Simulation summary

Formula  Space group  Functional  Result
Pd$_5$Sn$_2$  Ibam  r²SCAN  mean Bader effective charge Q$_B$ of Pd -0.32 e; mean Bader effective charge Q$_B$ of Sn 0.79 e
Y$_6$Cu$_5$  Immm  r²SCAN  mean Bader effective charge Q$_B$ of Y 1.42 e; mean Bader effective charge Q$_B$ of Cu -1.71 e
Tm$_2$MoO$_6$  C2/c  r²SCAN  mean Bader effective charge Q$_B$ of Tm 2.24 e; mean Bader effective charge Q$_B$ of Mo 2.81 e; mean Bader effective charge Q$_B$ of O -1.22 e
TlMnZrS$_3$  Cmcm  r²SCAN  mean Bader effective charge Q$_B$ of Tl 0.67 e; mean Bader effective charge Q$_B$ of Mn 1.01 e; mean Bader effective charge Q$_B$ of Zr 1.99 e; mean Bader effective charge Q$_B$ of S -1.22 e
Sr3Ag3In  C2/m  r²SCAN  mean Bader effective charge Q$_B$ of Sr 1.30 e; mean Bader effective charge Q$_B$ of Ag -1.16 e; mean Bader effective charge Q$_B$ of In -0.43 e
Mg$_2$Zr$_2$Zn$_{15}$  R$\bar{3}$m  r²SCAN  mean Bader effective charge Q$_B$ of Mg 1.52 e; mean Bader effective charge Q$_B$ of Zr 1.34 e; mean Bader effective charge Q$_B$ of Zn -0.38 e
indium oxide fluoride  P4$_1$2$_1$2  r²SCAN  mean Bader effective charge Q$_B$ of In 2.05 e; mean Bader effective charge Q$_B$ of O -1.26 e; mean Bader effective charge Q$_B$ of F -0.79 e
SrIrSn5  P4/mmm  r²SCAN  mean Bader effective charge Q$_B$ of Sr 1.32 e; mean Bader effective charge Q$_B$ of Ir -1.25 e; mean Bader effective charge Q$_B$ of Sn -0.01 e